DFT results

r2SCAN+rVV10 run on TiTaOs2 (space group Fm-3m) finished: formation energy = -0.56 eV per atom
r2SCAN+rVV10 run on Mg24Zn7NiTe32 (space group R3m) (remark: the magnetic order is undecided) finished: largest atomic moment = 1.41 μB, magnetisation = 0.01 T, lead of parallel spins over the best other order = 0.0 meV per magnetic atom
r2SCAN meta-GGA run on LaMgGa (0001) surface (space group P-62m) finished: adsorption energy of N by r2SCAN = -2.51 eV
RPBE run on ScWSi (space group Pnma), (101) surface finished: adsorption energy of H by RPBE = -1.06 eV, adsorption energy of Cl by RPBE = -2.53 eV, adsorption energy of H less that of Cl by RPBE = 1.47 eV
r2SCAN+rVV10 run on Rb2CdSiTe4 (space group I-42m) finished: volume = 34.6 Å³ per atom
RPBE run on Tb4As3S (space group I4/mmm) finished: adsorption energy of N by RPBE = 0.80 eV
HSE06 hybrid DFT run on o-MgB12C2 finished: calculated least direct gap = 3.11 eV
G0W0 with spin-orbit coupling run on Rb2Ba6Sb5HO (space group I4/mcm) finished: calculated band gap = 1.83 eV